{"compound": "Ba3SrO4", "space_group": "Pm-3m", "method": "r2SCAN", "mass density [g/cc]": 5.74, "formation energy ΔE_cp relative to the most competing phases [meV/atom]": 36, "E_coh [eV/atom]": 5.19}
{"compound": "ThCr2Si2-type Pd2BaAs2", "method": "r2SCAN", "mass density [g/cc]": 7.80, "formation energy ΔE_cp relative to the most competing phases [meV/atom]": 25, "E_coh [eV/atom]": 4.02, "density of states at the Fermi energy [per eV per atom]": 0.42}